compound, symmetry, system, theory, result, expt.
Al3BP4, Amm2, -, DFT-PBEsol, lowest optical phonon at the zone centre (negative if imaginary) 92.98 cm⁻¹, -
L12 NbRu3, -, "ε_[001] = +2%, uniaxial", HISS, lowest optical phonon at the zone centre (negative if imaginary) 125.4 cm⁻¹, -
BaGaAlSe4, P4/nbm, -, DFT-HSE06, lowest optical phonon at the zone centre (negative if imaginary) 35.60 cm⁻¹, -
cubic CdO2, Pa-3, -, DFT-HSE06, lowest optical phonon at the zone centre (negative if imaginary) 87.73 cm⁻¹, -
Sc2S, P6_3mc, -, DFT-PBEsol, lowest optical phonon at the zone centre (negative if imaginary) 66.04 cm⁻¹, -
AgCu2AsO4, Pmn2_1, -, DFT-PBEsol, lowest optical phonon at the zone centre (negative if imaginary) 51.36 cm⁻¹, -
LiMgHgBi, F-43m, -, DFT-PBEsol, lowest optical phonon at the zone centre (negative if imaginary) 59.20 cm⁻¹, -
Mn3Si, Fm-3m, -3.6% uniaxial strain along [001], PET-OMat-S (machine-learned potential), lowest optical phonon at the zone centre (negative if imaginary) 227.1 cm⁻¹, -
In3Al2NSb4, R3m, -, PET-OMat-S (machine-learned potential), lowest optical phonon at the zone centre (negative if imaginary) 24.66 cm⁻¹, -
NaScO2, I-42d, -, DFT-r2SCAN, lowest optical phonon at the zone centre (negative if imaginary) 179.2 cm⁻¹; mean electronic relative permittivity 3.016; long-wavelength refractive index (mean over directions) 1.737; birefringence (extraordinary less ordinary index) 0.056, -
TaRh, Pnma, -, PET-OMat-S (machine-learned potential), lowest optical phonon at the zone centre (negative if imaginary) 91.14 cm⁻¹, -
fluorite-type PtAl2, -, +3.38% [001]/[110] shear strain, DFT-PBEsol, lowest optical phonon at the zone centre (negative if imaginary) 232.4 cm⁻¹, -
Mg2SeTe, R-3m, -, WC, lowest optical phonon at the zone centre (negative if imaginary) 78.26 cm⁻¹, -
RbLaO2, P6_3/mmc, in the unit cell of KLaO2, DFT-PBEsol, lowest optical phonon at the zone centre (negative if imaginary) 44.23 cm⁻¹; mean electronic relative permittivity 3.947; long-wavelength refractive index (mean over directions) 1.987; birefringence (extraordinary less ordinary index) -0.161, -
Ga2AlN2As, P3m1, -, DFT-HSE06, lowest optical phonon at the zone centre (negative if imaginary) 74.70 cm⁻¹, -
2H-TaS2, P63/mmc, "+3% biaxial strain in the (0001) plane, other dimensions held", HSE06+D3(BJ), lowest optical phonon at the zone centre (negative if imaginary) 32.43 cm⁻¹, -
Al4CO4, Cmc2_1, -, DFT-PBEsol, lowest optical phonon at the zone centre (negative if imaginary) 150.5 cm⁻¹, -
Lu2Si2O7, Fd-3m, -, DFT-PBEsol, lowest optical phonon at the zone centre (negative if imaginary) 42.88 cm⁻¹; mean electronic relative permittivity 4.126; long-wavelength refractive index (mean over directions) 2.031; birefringence (extraordinary less ordinary index) 0.000, Lu2Si2O7 (C2/m): refractive index 1.74 (Ce-doped)
NiAs-type BaO, P6_3/mmc, (11-20)-plane biaxial strain: -1%, MACE-MPA-0 (machine-learned potential), lowest optical phonon at the zone centre (negative if imaginary) 79.47 cm⁻¹, -
LiPbIrH6, F-43m, -, DFT-r2SCAN, lowest optical phonon at the zone centre (negative if imaginary) 28.97 cm⁻¹, -
Cu2CdHfSe2Te2, Fmm2, (001)-plane biaxial strain: -0.5%, DFT-r2SCAN, lowest optical phonon at the zone centre (negative if imaginary) 40.79 cm⁻¹, -
NaLi2Zr3Rh3Sn3, Imm2, -, DFT-PBEsol, lowest optical phonon at the zone centre (negative if imaginary) 98.12 cm⁻¹, -
ZrGe, Cmcm, "+3% biaxial strain parallel to (001), zero out-of-plane strain", PET-OMAD-S (machine-learned potential), lowest optical phonon at the zone centre (negative if imaginary) 90.28 cm⁻¹, -
V2B3, Cmcm, "+3% strain along [100], no Poisson relaxation", PET-OMat-S (machine-learned potential), lowest optical phonon at the zone centre (negative if imaginary) 176.6 cm⁻¹, -
antiperovskite Ti3InN, -, -, DFT-PBEsol, lowest optical phonon at the zone centre (negative if imaginary) 171.1 cm⁻¹, -
In2GeS, I-42d, -, PET-MAD-S 1.6 (machine-learned potential), lowest optical phonon at the zone centre (negative if imaginary) 34.37 cm⁻¹, -
SiGe, Fmmm, at 2 GPa, BEEF-vdW, lowest optical phonon at the zone centre (negative if imaginary) 112.3 cm⁻¹, -
CdGa2Se2Te2, C2, -, DFT-PBEsol, lowest optical phonon at the zone centre (negative if imaginary) 51.72 cm⁻¹, -
Cs2AlCl5, I4mm, -, PET-OMAD-S (machine-learned potential), lowest optical phonon at the zone centre (negative if imaginary) 38.21 cm⁻¹, -
Li2Al, Cmmm, -, PET-OMAD-S (machine-learned potential), lowest optical phonon at the zone centre (negative if imaginary) 119.1 cm⁻¹, -
CeCoGe3, I4mm, "ε_[100] = +0.5%, uniaxial", DFT-PBEsol, lowest optical phonon at the zone centre (negative if imaginary) 109.0 cm⁻¹, -
ordered Al0.125In0.75Ga0.125N, P3m1, -, DFT-r2SCAN, lowest optical phonon at the zone centre (negative if imaginary) 40.31 cm⁻¹; mean lattice thermal conductivity at 300 K 44.85 W/(m K); lattice thermal conductivity across the c axis at 300 K 53.37 W/(m K); lattice thermal conductivity along the c axis at 300 K 27.81 W/(m K); mean lattice thermal conductivity at 300 K with a single isotope of each element 45.36 W/(m K), -